With SevenNet-0 (machine-learned potential), we obtain for Pb2Cd2S3Te (Pm) an E_form of -0.5 eV atom⁻¹.
With LDA, we obtain for Ga2B2AsP3 (Pm) an E_form of -0.2 eV atom⁻¹.
Calculations on B3P2N (P3m1) with PBEsol yield an E_form of -0.4 eV atom⁻¹.
Calculations on Pd2InAl (P4/mmm) with r²SCAN yield an E_form of -0.7 eV atom⁻¹.
Calculations on Ag2SnS2Te (Cmc2_1) with optB88-vdW (remark: doubtful: it includes the strain energy of another functional's geometry) yield an E_form of -0.2 eV atom⁻¹.
Calculations on IrBiS (P213) with LDA yield an E_form of -0.4 eV atom⁻¹.
With PBEsol, we obtain for Rb2PdO2 (Cmc21) an E_form of -1.0 eV atom⁻¹.
Calculations on Mg3InSc4Ni2 (Amm2) with r²SCAN+rVV10 yield an E_form of -0.3 eV atom⁻¹.
With SevenNet-l3i5 (machine-learned potential), we obtain for K2HgPbO4 (P2/m) an E_form of -1.0 eV atom⁻¹.
Calculations on BiTeF (P3m1) with vdW-DF-cx yield an E_form of -1.2 eV atom⁻¹.
Calculations on Zn3Al2Se6 (R3) with LDA (remark: doubtful: it includes the strain energy of another functional's geometry) yield an E_form of -0.7 eV atom⁻¹.
With HSE06, we obtain for Na2AcLuS4 (P2/m) an E_form of -2.0 eV atom⁻¹.
In experiments on GeP (C2/m), the formation enthalpy is -21 kJ/mol, or -0.109 eV/atom (298.15 K). Calculations on germanium monophosphide (GeP) (R3m) with r²SCAN+rVV10 yield an E_form of 0.0 eV atom⁻¹.
Calculations on AgZn2GaS4 (I-42m) with PBEsol yield an E_form of -0.7 eV atom⁻¹.
Calculations on La6Al3GaGe2 (C2) with PBEsol yield an E_form of -0.6 eV atom⁻¹.
Calculations on CsRbNa2TiTe4 (P2) with PBEsol yield an E_form of -0.9 eV atom⁻¹.